ZrNi4Al3 (R-3m) was studied in DFT (r2SCAN), where its bulk modulus equals 156 GPa.